BaCa3Mg4P4H4 [No. 107] by PET-OMat-S (machine-learned potential) → ΔHf -0.76 eV per atom
Sc3Ir2Ga4 [No. 12] by r2SCAN+SOC → density of states within about 0.2 eV of the Fermi energy 0.447 states/eV per atom